Simulation summary

Ag2 Hg1 S3 Se1 Sn1 (space group Cm), +2% axial strain in the [010] direction
functional: DFT (r2SCAN)
remark: without LO-TO splitting
highest zone-center phonon frequency: 326 cm⁻¹